reaction Ru(tmm)(CO)3* + O* → Ru(tmm)(CO)2* + CO2* on Ru(0001) precovered with 10.1 O per nm², 1.59 nm² cell, tmm: trimethylenemethane / rev-vdW-DF2 (remark: the barrier may be far too high, as the path may not begin at the reactant's lowest pose; the barrier may be too low, as DFT didn't follow the whole path; DFT didn't follow the whole path) / stretched Ru-C bond length in the TS geometry (bond breaking) 3.06 Å / length of the forming C-O bond in the transition state 1.29 Å / ν_imag of the transition state (magnitude, slab frozen) 176 cm^-1 / q_ads(TS), net Bader charge -0.36 e / zero-point vibrational energy correction to the forward reaction barrier 0.00 eV